Computed values

Ba₂Ga₆PdRh (No. 166) / r²SCAN / K0 74 GPa
CsMnO₄Rb₂ (No. 121) / r2SCAN+U / mh (∥ ab) 29 mₑ / mh* (∥ c) 6.6 mₑ